Calculated properties

- TaNF (space group Cc, no. 9): r2SCAN meta-GGA enthalpy of formation -2.18 eV/atom
- CaAu$_2$In (space group Cmcm, no. 63), spin-unpolarized: DFT (PBE) enthalpy of formation -0.60 eV/atom
- SmSF (space group P4/nmm, no. 129): r2SCAN meta-GGA enthalpy of formation -3.38 eV/atom
- IrVO$_4$ (space group P2$_1$2$_1$2, no. 18): r2SCAN meta-GGA enthalpy of formation -1.74 eV/atom
- Li$_2$(ClO$_2$)(ClO$_4$) (space group Pmn2$_1$, no. 31): r2SCAN meta-GGA enthalpy of formation -0.69 eV/atom [experimental value: LiClO3 (phase not stated): formation enthalpy = -88.2 kcal/mol (298 K)]
- K$_2$CrBr$_4$ (space group Cmce, no. 64): r2SCAN+rVV10 enthalpy of formation -1.55 eV/atom
- CsPbBiBr$_6$ (space group P-1, no. 2): r2SCAN+rVV10 enthalpy of formation -1.18 eV/atom
- Rb$_2$TiH$_6$ (space group Fm-3m, no. 225): r2SCAN meta-GGA enthalpy of formation -0.12 eV/atom
- CsWCl$_4$ (space group P4/mmm, no. 123): r2SCAN+U+rVV10 enthalpy of formation -1.39 eV/atom
- CsKS3 (space group Pnma): r2SCAN+rVV10 enthalpy of formation -0.96 eV/atom
- TlSe-type thallium indium disulfide: r2SCAN meta-GGA enthalpy of formation -0.69 eV/atom
- EuZr4S5 (space group R-3m): r2SCAN meta-GGA enthalpy of formation -1.75 eV/atom
- Lu$_2$HfRe$_5$Al (space group C2, no. 5): r2SCAN meta-GGA enthalpy of formation -0.42 eV/atom
- MoCoBe (space group Cmcm, no. 63): r2SCAN meta-GGA enthalpy of formation -0.14 eV/atom
- K$_2$Se$_3$ (potassium triselenide) (space group Pnma, no. 62): r2SCAN meta-GGA enthalpy of formation -0.95 eV/atom
- CoBe (space group Pm-3m), no spin: DFT (PBE) enthalpy of formation -0.29 eV/atom
- YMn₂Co₃ (space group P6/mmm, hexagonal): r2SCAN meta-GGA enthalpy of formation -0.08 eV/atom
- VSiF$_6$ (space group Fm-3m, no. 225): r2SCAN+U enthalpy of formation -3.27 eV/atom
- USi (uranium monosilicide) (space group Imma, no. 74), spin-unpolarized: r2SCAN meta-GGA enthalpy of formation -0.37 eV/atom [experimental value: USi (phase not stated): formation enthalpy = -20.2 kcal/mol (298 K)]
- CrPdPt (space group P4mm, no. 99): DFT (PBE) enthalpy of formation -0.22 eV/atom
- Li$_2$PtSi (space group F-43m, no. 216): r2SCAN meta-GGA enthalpy of formation -0.70 eV/atom
- Li2ZnSiSe4 (space group Pmn21): HSEsol enthalpy of formation -0.97 eV/atom
- YPtCu4 (space group F-43m): r2SCAN meta-GGA enthalpy of formation -0.41 eV/atom
- Ba$_2$VSi$_2$O$_7$I (space group P4bm, no. 100): r2SCAN+U enthalpy of formation -2.95 eV/atom
- SrV2O6 (space group Pmn21): r2SCAN+rVV10 enthalpy of formation -2.75 eV/atom
- ThTi2Ge2C (space group P4/mmm): r2SCAN meta-GGA enthalpy of formation -0.85 eV/atom
- Mn$_3$(BO$_3$)$_2$ (manganese orthoborate) (space group C2/m, no. 12): r2SCAN+U enthalpy of formation -2.33 eV/atom
- LiRh (space group Pm-3m, no. 221): r2SCAN meta-GGA enthalpy of formation 0.07 eV/atom
- CuPt-ordered GaSb$_{0.5}$As$_{0.5}$ (space group R3m, no. 160): r2SCAN+rVV10 enthalpy of formation -0.28 eV/atom
- chalcopyrite AIS (space group I-42d, no. 122): HSE06 hybrid DFT enthalpy of formation -0.56 eV/atom
- FeMoCl$_6$ (space group R3, no. 146): r2SCAN+U+rVV10 enthalpy of formation -1.19 eV/atom
- Ta$_3$Sb$_2$O$_{10}$F (space group P1, no. 1): r2SCAN+rVV10 enthalpy of formation -2.57 eV/atom